Simulation summary

- Y$_{2}$SiO$_{4}$(CO$_{3}$) (P$\bar{1}$, no. 2): r²SCAN bulk modulus B$_{0}$ 138 GPa
- Bi$_{8}$Fe$_{5}$Cr$_{3}$O$_{24}$ (P1, no. 1): r2SCAN+U largest site-resolved magnetic moment 3.91 μ_B, μ$_{0M}$ 0.05 T, ferromagnetic stabilization energy relative to the lowest competing magnetic order -89 meV per magnetic atom